Simulation summary

r2SCAN+rVV10 run on low-cristobalite SiO2(101) (single-silanol coverage: 4.9 nm⁻²), band of the Si-O stretch of OH bonded to Si (the higher in wavenumber of 2 such; one mode per cell) at the reacting site after the step O-Ru(C5H5)(CO)2* + H2O → O-Ru(OH)(CO)2* + CpH (earlier: RuCpEt(CO)2 binds at O-H and loses Et as C2H6), computational cell 1.6 nm² in area (remark: the product may have lower forms) finished: d_avg of the bonds involved in the stretching mode = 1.612 Å, Cartesian force constant of the bonded pair projected onto the bond axis = 27.8 eV/Å²